Calculations on As4 Fe3 Ni4 (I-42m, No. 121) with DFT (r2SCAN) yield a volume of 15.1 Å³/atom.